Calculated properties

formula; space group; case; method; lowest zone-center optical phonon frequency (negative if imaginary) [1/cm]
FrFeF6; R-3, #148; using the FrOsF6 cell parameters; HISS; 30.85
fct FePt; -; +2% strain applied along the [100] axis; HSE; 161.4